First-principles data

Compound & Method & Remark & Result \\
\hline
Pnnm tetraindium triselenide (010) on Fm$\bar{3}$m germanium telluride (100) & r2SCAN+rVV10 & - & work of separation 0.318 J/m²; shortest distance across 2.83 Å; interface dipole 0.0340 eV \\
Cu(001) on GaPO4(01−12) (berlinite structure) & r2SCAN+rVV10 & this method failed a lab check: a work of adhesion's change between two substrates & work of separation 0.890 J/m²; work of adhesion (at most twice the metal's surface energy) 0.893 J/m²; contact angle 124 degrees \\
F$\bar{4}$3m gallium antimonide (100) on I4/mmm strontium orthotitanate (001) & r2SCAN+rVV10 & - & work of separation 0.827 J/m²; shortest distance across 1.90 Å; interface dipole 2.92 eV \\
Fm$\bar{3}$m lead(111) on Fm$\bar{3}$m tantalum nitride (100), fit 2 & r2SCAN+rVV10 & - & work of separation 1.11 J/m²; shortest distance across 3.08 Å; contact potential 0.709 eV \\